Calculated properties

## ZnO (zinc oxide), 2D sheet, +3% biaxial strain in its plane
HSE06@PBE results
electron affinity χ: 3.54 eV

## ordered Sn0.75Ge0.25Se, 2D sheet
HSE06@PBE results
remark: doubtful
electron affinity χ: 3.35 eV

## Sc2SeTe2, 2D sheet
PBEsol results
remark: doubtful
electron affinity χ: 4.79 eV

## GeSb2Se4, 2D sheet
LDA results
remark: doubtful
electron affinity χ: 4.80 eV